IrPtNiAl$_{3}$ (P4mm)
functional: r2SCAN meta-GGA
formation energy: -0.9 eV per atom

D022 NbAl$_{3}$
functional: TPSS
remark: doubtful: it includes the strain energy of another functional's geometry
formation energy: -0.4 eV per atom

TiWIrCu (P4mm)
functional: DFT (PBEsol)
formation energy: -0.1 eV per atom

Mo$_{2}$CGe (P6$_{3}$/mmc)
functional: MACE-MPA-0 (machine-learned potential)
formation energy: -0.1 eV per atom

AuAgIn (F$\bar{4}$3m)
functional: DFT (PBEsol)
formation energy: -0.1 eV per atom

HfAu$_{2}$Al (Fm$\bar{3}$m)
functional: DFT (PBEsol)
formation energy: -0.6 eV per atom

VFe$_{2}$Al (Fm$\bar{3}$m)
functional: DFT-LDA
formation energy: -0.5 eV per atom

A15-type V$_{3}$Ge
functional: DFT (PBEsol)
formation energy: -0.4 eV per atom
experimental value: formation enthalpy = -141.2 kJ/mol (cubic, 298 K)

W7Ta (P-4m2)
functional: DFT-LDA
remark: doubtful: it includes the strain energy of another functional's geometry
formation energy: 0.1 eV per atom

MgZn$_{2}$SSe$_{2}$ (I$\bar{4}$m2)
functional: PBE+D4
formation energy: -0.9 eV per atom

Hf$_{2}$CB (R$\bar{3}$m)
functional: r2SCAN meta-GGA
remark: doubtful: it includes the strain energy of another functional's geometry
formation energy: -0.8 eV per atom

TiSiN (I$\bar{4}$m2)
functional: PET-OMAD-S (machine-learned potential)
formation energy: -0.7 eV per atom

PbAs$_{2}$O$_{6}$ (P$\bar{3}$1m)
functional: revTPSS
formation energy: -1.3 eV per atom

TiRuNiAl (P4mm)
functional: AM05
formation energy: -0.7 eV per atom

HfSiC$_{2}$ (P3m1)
functional: MS2
remark: doubtful: it includes the strain energy of another functional's geometry
formation energy: 0.0 eV per atom

Heusler ZrPd$_{2}$Al
functional: DFT-LDA
formation energy: -0.8 eV per atom